First-principles data

cubic W2 Zr1 (Fd-3m, cubic); PBE; compression modulus 213 GPa
monoclinic NaIO₃ (sodium iodate) (Cc, monoclinic); r2SCAN+rVV10; ρ 4.28 g cm⁻³; energy of cohesion 3.20 eV atom⁻¹; vs experimental value: NaIO3 (orthorhombic, Pnma): density 4.277 g/cm³ (290.65 K)